Computed values

bare 4H-SiC(11-20), recoil ejection of Si from the surface, kick along the outward normal to the Si atom, which has 3 Si-C bonds to the surface and lies 0.23 Å below the highest atom, 1.07 nm² cell at 0 K, one trajectory after a recoil of 14.0 eV
functional: r2SCAN molecular dynamics
atomic-sphere magnetic moment of the Si at t = 5.59 fs: 0.00 μB
atomic-sphere magnetic moment of the Si at t = 11.55 fs: 0.26 μB
atomic-sphere magnetic moment of the Si at t = 16.89 fs: 0.00 μB
atomic-sphere magnetic moment of the Si at t = 23.88 fs: 0.07 μB
atomic-sphere magnetic moment of the Si at t = 32.11 fs: 0.24 μB
atomic-sphere magnetic moment of the Si at t = 42.21 fs: 0.35 μB